Calculated properties

Compound	Symmetry	Method	Remark	Enthalpy of mixing ΔH<sub>mix</sub> from the I4/mmm end members Bi<sub>2</sub>O<sub>2</sub>Te and Bi<sub>2</sub>S<sub>2</sub>Te [meV atom⁻¹]
Bi2SOTe	I-4m2	SCAN	doubtful: it includes the strain energy of another functional's geometry	193.5
Bi<sub>4</sub>S<sub>3</sub>OTe<sub>2</sub>	C222, orthorhombic	rMS-RPBEl	doubtful: it includes the strain energy of another functional's geometry	67.30